First-principles data

Crystal & Symmetry & Method & Computed band gap E_g [eV] \\
\hline
LiSePS & #6 & WC & 0.0 \\
HgZnSe2 & Pmc21 & hybrid DFT (HSE06) & 1.0 \\